Calculated properties

alpha-cristobalite SiO2 (101) surface, single silanol coverage 4.9 /nm², reaction O-SiH3* + H2O2 → O-SiH2(OH)* + H2O (oxidant's insertion; following O-H* + SiH3(NiPr2) → O-SiH3* + HNiPr2; the grafted Si is bonded to one O of the surface), A = 1.63 nm² per surface cell by RPBE//r2SCAN+rVV10 (remark: not checked against measurements) -> adsorption energy of the reactant before it reacts (negative values mean binding) -0.25 eV, energy change on going from the separated reactants to the separated products -4.54 eV, ΔE_rxn from the separated reactants to the adsorbed products, prior to desorption -4.80 eV, energy cost of desorbing the gaseous product from the surface 0.26 eV
otherwise hydrogen-terminated Si(001) 2x1 surface with rebonded SB-type steps, reaction SiCl2(g) → SiCl2* (addition to dangling bonds; the Si atom bridges the two sites) at two neighbouring rebonded atoms at a step's foot (bare Si and bare Si), A = 4.73 nm² per surface cell by rev-vdW-DF2//r2SCAN+rVV10 (remark: not checked against measurements; one of the step's bonds has already formed) -> adsorption energy of the reactant before it reacts (negative values mean binding) -1.64 eV
clean MgO(100) slab, ligand transfer O* + NbF5 → O-NbF4* + F*, which hands F to a top Mg atom (originally bonded to 5 O), surface area of 1.41 nm² per cell by RPBE//r2SCAN+rVV10 (remark: not checked against measurements) -> ΔE_ads before reaction (negative if bound) -1.54 eV, reaction energy with the separated reactants as the zero of energy 0.57 eV
4H-SiC(0001):H, reaction SiHCl(g) + H* → SiH2Cl* (insertion in a surface bond) at a surface Si atom, A = 0.98 nm² per surface cell by RPBE//r2SCAN+rVV10 (remark: not checked against measurements) -> adsorption energy of the reactant before it reacts (negative values mean binding) 0.01 eV, reaction energy with the separated reactants as the zero of energy, to the product -1.26 eV